Calculated properties

fluorinated monoclinic HfO2(001), with 7.6 bridging F per nm², surface Hf atom (bonded to 4 O and 2 F, and to N of the adsorbate; 0.9 Å below the adsorbate-free surface's top heavy atom; one of 2 alike) beside intact adsorbed HfCp(NMe2)3, coverage 0.95 per nm² | PBEsol ΔSCF on r²SCAN+rVV10 geometries (remark: its lab check passed, but had no case like this; one of several forms of this termination; the surface is metastable, as it has a lower form; less sure for a transition metal in a compound) | core-level Hf 4f7/2 binding-energy shift (relative to the substrate's own line) -0.03 eV